Computed values

crystal; space group; functional; remark; formation energy [eV per atom]
Nb2VRu3Si3; Amm2; PBEsol; -; -0.63
Ge2HfO8Zr; #3; PBE; -; -2.43
Sr2ZrRuO6; P4/mcc; SevenNet-0 (machine-learned potential); -; -2.51
C3Hf2Mo; #186; PBE; doubtful: it includes the strain energy of another functional's geometry; -0.11